First-principles data

formula & system & method & maximum force opposing ejection of the O atom [eV/Å] & displacement of O along the outward surface normal at the maximum restoring force [Å] & θ_exit (from the surface normal, as the O comes clear) [°] & lateral translational energy of O upon detachment from the surface [eV] & kinetic energy of the substrate when O clears the surface [eV] & maximum substrate atom displacement at the moment of O escape [Å] \\
\hline
initially clean Al(111) surface with O at a coverage of 14.5 × 10¹⁴ cm⁻² & recoil ejection of O from the surface, outermost O atom with 3 O-Al bonds to the surface, 11.43 eV recoil along the outward surface normal, 0.83 nm² cell, 0 K, single trajectory & r2SCAN molecular dynamics & 6.52 & 0.89 & 1 & 0.00 & 0.88 & 0.56 \\